Simulation summary

compound & symmetry & functional & direction-averaged hole mass mh (harmonic mean) [mₑ] \\
\hline
Si3CO8 & Cmmm & revPBE+D3(BJ) & 1.423 \\